DFT results

Q: What does PBE0@PBE give for HfZr2GeO8 in Amm2 (at 4.5 GPa)?
A: The calculated electronic band gap is 5.06 eV.

Task: estimate the PBE result for V2Se5 in Pbam (P = 10 GPa).
Answer: calculated electronic band gap 0.00 eV